Within r2SCAN with HSE06 band edges, a substitutional S impurity at the N site in strontium titanium nitride (SrTiN2) in P4/nmm, No. 129 (Wyckoff position 2c at (0.25, 0.25, 0.68), growth conditions giving the defect its lowest formation energy) (remark: further charges may be stable) is found to have a formation energy with Fermi level at valence band top (charge +1) of 0.16 eV.

Within r²SCAN, intermetallic Ti3Mn2Ir in P4/mmm, No. 123 is found to have a field gradient Vzz (Ir) of -10.6 ×10²¹ V/m² and a field gradient's asymmetry (Ir) of 0.00.

The 193Ir nuclear gamma resonance (NGR) spectrum of Al3Hf2Ir2NiZr in Amm2, No. 38 was studied in r²SCAN, where its quadrupole splitting (Ir) equals 6.70 mm/s, its field gradient Vzz (Ir) equals 43.4 ×10²¹ V/m² and its field gradient's asymmetry (Ir) equals 0.03.

Within r2SCAN + spin-orbit coupling, intermetallic MnIr2Zn in Fm-3m, No. 225 is found to have an orbital moments (spins along [1 1 −1], Mn) of 0.084 μB and an orbital moments (spins along [1 −1 0], Ir) of -0.002 μB.